F at the Σ11 (113)[1-10] symmetric tilt grain boundary in fcc Cu, one solute atom per 0.85 nm² / RPBE (remark: the same calculation in r2SCAN missed its lab check) / impurity segregation energy from substitutional solution in bulk copper, energetically most favourable site (negative if bound) -0.40 eV
Al-segregated Cu(111)/3C-SiC(-1-1-1) coincidence interface, C-terminated, 1 solute per 0.72 nm², 13:9 surface unit cell match, twist angle 13.9°, SiC strain -1.4% and -1.4% / r2SCAN (remark: not checked against measurements; an idealized interface, with no sites tried inside the SiC) / impurity segregation energy from substitutional solution in bulk copper, energetically most favourable site (negative if bound) -0.28 eV
interfacial Ta in the Cu(111)/Si3N4(0001) coincidence interface (beta polymorph of Si3N4), solute on an Cu site 0.2 Å from the interface, one per 0.50 nm², 9:1 cell match, 0° rotation, Si3N4 strain -0.3% and -0.3% / r2SCAN (remark: not checked against measurements; an idealized interface, with no sites tried inside the Si3N4) / segregation energy ΔE_seg from a bulk Cu substitutional site (negative if bound) -0.46 eV
Mn at the Cu(111)/TaN(0001) coincidence interface with Ta-terminated WC-type TaN, solute on an Cu site 1.1 Å from the interface, one per 0.66 nm², 4:3 cell match, 30° rotation, TaN strain -0.6% and -0.6% / r2SCAN (remark: not checked against measurements; an idealized interface, with no sites tried inside the TaN) / segregation energy ΔE_seg from a bulk Cu substitutional site (negative if bound) 0.09 eV
Ag at the coincidence interface of Cu(111) with Ti-terminated TiN(111), one solute atom per 0.66 nm², matched at 4:3 surface cells, rotated by 30°, TiN strained by -2.4% and -2.4% / r2SCAN (remark: not checked against measurements; an idealized interface, with no sites tried inside the TiN) / impurity segregation energy from substitutional solution in bulk copper, energetically most favourable site (negative if bound) -0.03 eV